Computed values

According to r2SCAN+rVV10, charge-compensated Lu-doped tetragonal ZrO2 (P42/nmc) with Lu on 6.25% of cation sites and vacancies on 1.56% of O sites (epitaxial constraint: polar phase (111), biaxial strain +2%, orientation of lowest energy for this phase, 1 SQS, Zr30Lu2O63) has an effective coordination number around Lu of 7.4 and an average bond length lav of Lu of 2.291 Å.